formula; symmetry; case; functional; remark; result
tetragonal Co₄Rh; No. 87; under biaxial strain of +2% in the (001) plane; DFT (r2SCAN); without LO-TO splitting; highest optical phonon frequency at Γ 235 cm^-1
monoclinic BaSrCdB₂O₆; No. 8; -; SCAN; doubtful; direction-averaged hole mass m_h (harmonic mean) 1.460 m₀
triclinic YVS₄; No. 2; under 3 GPa pressure; rVV10; without LO-TO splitting; highest optical phonon frequency at Γ 524 cm^-1
MgCu2SiS2TeSe; P1; -; DFT (r2SCAN); -; electron band mass 0.24 m₀
monoclinic BaSO₃; No. 11; with the lattice vectors of BaSeO₃; hybrid DFT (HSE06); -; calculated minimum direct band gap 5.932 eV
monoclinic In₃Ga₂P₂Sb₃; No. 5; under biaxial strain of -0.8% in the (010) plane; DFT (PBEsol); -; "strain energy E_s 0.913 meV per atom; mean biaxial stress (tension positive) -0.655 GPa"
MgCu4P2; P42/mnm; -1.6% biaxial strain in the (001) plane; DFT (r2SCAN); -; lattice strain perpendicular to the (001) planes 1.583 %
cubic TaNbMo₂; No. 216; -; rSCAN; -; formation energy per atom -0.09 eV atom⁻¹